| Compound | Space group | System | Theory | Remark | Result |
|---|---|---|---|---|---|
| anatase (TiO2) | - | scandium atom occupying a titanium lattice site, lowest-energy configuration for each charge state | HSE06 | not checked against measurements | lowest principal value of the elastic dipole tensor for q = -1, EF = E_VBM (positive = expansive) 6.7 eV; intermediate principal component of the defect elastic dipole in charge state -1, Fermi energy at the valence-band maximum, positive for a defect that expands the host 10.5 eV; maximum principal elastic dipole, charge -1, EF − E_VBM = 0 (positive for expansion) 10.5 eV |
| bixbyite In2O3 | Ia-3 | nitrogen–vacancy complex (N_O–V_In), lowest-energy configuration for each charge state | DD-r2SCAN | the supercell may bias an open shell's anisotropy; not checked against measurements | P_min (q = 0), lowest principal value of the elastic dipole tensor Pij (P > 0 for expansion) -3.0 eV; P2 (q = 0), elastic dipole tensor eigenvalue with P1 ≤ P2 ≤ P3 (positive for expansion) 5.5 eV; elastic dipole tensor, max. principal value (q = 0, > 0 for expansion) 6.4 eV |
| C | Fd-3m | nitrogen–hydrogen complex (N_C–H_i), lowest-energy configuration for each charge state | r2SCAN | - | P_min (q = 0), lowest principal value of the elastic dipole tensor Pij (P > 0 for expansion) -0.6 eV; P2 (q = 0), elastic dipole tensor eigenvalue with P1 ≤ P2 ≤ P3 (positive for expansion) -0.6 eV; elastic dipole tensor, max. principal value (q = 0, > 0 for expansion) 41.1 eV |
| diamond cubic Si | Fd-3m | Zn on Si's site, in its lowest form at each charge | r2SCAN | the spin is unsure | P_min (q = 0), lowest principal value of the elastic dipole tensor Pij (P > 0 for expansion) -1.5 eV; P2 (q = 0), elastic dipole tensor eigenvalue with P1 ≤ P2 ≤ P3 (positive for expansion) -0.6 eV; elastic dipole tensor, max. principal value (q = 0, > 0 for expansion) 5.9 eV |
| wurtzite AlN | P63mc | interstitial P, in the lowest form on its migration path | HSE06 | not checked against measurements | lowest principal value of the elastic dipole tensor for q = -1, EF = E_VBM (positive = expansive) 20.9 eV; intermediate principal component of the defect elastic dipole in charge state -1, Fermi energy at the valence-band maximum, positive for a defect that expands the host 32.9 eV; maximum principal elastic dipole, charge -1, EF − E_VBM = 0 (positive for expansion) 34.0 eV |
| B4 ZnO | - | ruthenium atom occupying a zinc lattice site, lowest-energy configuration for each charge state | HSE06 | not checked against measurements | lowest principal value of the elastic dipole tensor for q = +2, EF = E_VBM (positive = expansive) 6.0 eV; intermediate principal component of the defect elastic dipole in charge state +2, Fermi energy at the valence-band maximum, positive for a defect that expands the host 11.0 eV; maximum principal elastic dipole, charge +2, EF − E_VBM = 0 (positive for expansion) 11.0 eV |
| wurtzite GaN | - | vacancy–fluorine complex (V_Ga–F_i), lowest-energy configuration for each charge state | DD-r2SCAN | not checked against measurements | lowest principal value of the elastic dipole tensor for q = -1, EF = E_VBM (positive = expansive) 6.2 eV; intermediate principal component of the defect elastic dipole in charge state -1, Fermi energy at the valence-band maximum, positive for a defect that expands the host 9.3 eV; maximum principal elastic dipole, charge -1, EF − E_VBM = 0 (positive for expansion) 13.1 eV |
| cuprite (Cu2O) | - | chlorine–hydrogen complex (Cl_O–H_i), lowest-energy configuration for each charge state | HSE06 | not checked against measurements | P_min (q = 0), lowest principal value of the elastic dipole tensor Pij (P > 0 for expansion) 4.7 eV; P2 (q = 0), elastic dipole tensor eigenvalue with P1 ≤ P2 ≤ P3 (positive for expansion) 7.5 eV; elastic dipole tensor, max. principal value (q = 0, > 0 for expansion) 11.0 eV |
| 4H-SiC | P63mc | aluminum at an interstitial site, minimum-energy geometry along the jump path | r2SCAN | a rival form or path lies close; not checked against measurements | lowest principal value of the elastic dipole tensor for q = +1, EF = E_VBM (positive = expansive) 16.9 eV; intermediate principal component of the defect elastic dipole in charge state +1, Fermi energy at the valence-band maximum, positive for a defect that expands the host 18.7 eV; maximum principal elastic dipole, charge +1, EF − E_VBM = 0 (positive for expansion) 25.1 eV |
| monoclinic Ga2O3 | - | bromine atom occupying an oxygen lattice site, lowest-energy configuration for each charge state | DD-r2SCAN | not checked against measurements | lowest principal value of the elastic dipole tensor for q = +1, EF = E_VBM (positive = expansive) 13.6 eV; intermediate principal component of the defect elastic dipole in charge state +1, Fermi energy at the valence-band maximum, positive for a defect that expands the host 15.0 eV; maximum principal elastic dipole, charge +1, EF − E_VBM = 0 (positive for expansion) 22.0 eV |
| alpha-quartz SiO2 | - | copper at an interstitial site, minimum-energy geometry along the jump path | r2SCAN | not checked against measurements | lowest principal value of the elastic dipole tensor for q = +1, EF = E_VBM (positive = expansive) 0.7 eV; intermediate principal component of the defect elastic dipole in charge state +1, Fermi energy at the valence-band maximum, positive for a defect that expands the host 1.1 eV; maximum principal elastic dipole, charge +1, EF − E_VBM = 0 (positive for expansion) 3.6 eV |
| WC-type TaN | - | hydrogen at an interstitial site, minimum-energy geometry along the jump path | r2SCAN | a doubtful electronic state; not checked against measurements | lowest principal elastic dipole moment (positive sign: defect expands the lattice) 1.6 eV; intermediate principal elastic dipole component (sign convention: positive = expansive) 6.9 eV; largest principal value of the elastic dipole tensor (positive for lattice expansion) 6.9 eV |
| HfO2 | Pca21 | interstitial S, in the lowest form on its migration path | HSE06 | a rival form or path lies close; not checked against measurements | lowest principal value of the elastic dipole tensor for q = -2, EF = E_VBM (positive = expansive) 14.4 eV; intermediate principal component of the defect elastic dipole in charge state -2, Fermi energy at the valence-band maximum, positive for a defect that expands the host 30.0 eV; maximum principal elastic dipole, charge -2, EF − E_VBM = 0 (positive for expansion) 35.1 eV |
| fluorite-type CoSi2 | - | titanium atom occupying a cobalt lattice site | RPBE | not checked against measurements | lowest principal elastic dipole moment (positive sign: defect expands the lattice) 1.3 eV; intermediate principal elastic dipole component (sign convention: positive = expansive) 17.2 eV; largest principal value of the elastic dipole tensor (positive for lattice expansion) 17.2 eV |
| InGaZnO4 | P2/m | gallium–oxygen complex (Ga_Zn–O_i), no cation disorder, lowest-energy defect geometry at each charge | HSE06 | the pair may not be bound; not checked against measurements | lowest principal value of the elastic dipole tensor for q = +1, EF = E_VBM (positive = expansive) 9.3 eV; intermediate principal component of the defect elastic dipole in charge state +1, Fermi energy at the valence-band maximum, positive for a defect that expands the host 11.1 eV; maximum principal elastic dipole, charge +1, EF − E_VBM = 0 (positive for expansion) 18.7 eV |
| alpha-quartz GeO2 | P3121 | interstitial As, in the lowest form on its migration path | PBEsol | a rival form or path lies close; not checked against measurements | lowest principal value of the elastic dipole tensor for q = +3, EF = E_VBM (positive = expansive) -0.3 eV; intermediate principal component of the defect elastic dipole in charge state +3, Fermi energy at the valence-band maximum, positive for a defect that expands the host 0.6 eV; maximum principal elastic dipole, charge +3, EF − E_VBM = 0 (positive for expansion) 8.2 eV |